Simulation summary

Task: estimate the transition-state theory on RPBE with r2SCAN+rVV10's prefactor result for a single Cu adatom on the Ag(110) surface (remark: the same calculation in r2SCAN+rVV10 missed its lab check on barriers).
Answer: adatom hop rate per path along the second-easiest diffusion direction at 25 °C 0.00077 s⁻¹, adatom hop rate per path along the second-easiest diffusion direction at 100 °C 1.0 s⁻¹, adatom hop rate per path along the second-easiest diffusion direction at 250 °C 3900 s⁻¹ and adatom hop rate per path along the second-easiest diffusion direction at 400 °C 370000 s⁻¹